DFT results

| Formula | Symmetry | Case | Method | Remark | Transition level above valence band (0/-1) [eV] | Transition level below conduction band (0/-1) [eV] |
|---|---|---|---|---|---|---|
| HfZrO4 | Pc | Y on Zr's site next to interstitial H, net spin 0 μB at charge 0 and 1 μB at charge -1 | r²SCAN | one charge is never the lowest (negative U); one charge would lose its carrier to a band; the host itself traps this carrier about as well; this method missed its lab check | 4.57 | -0.11 |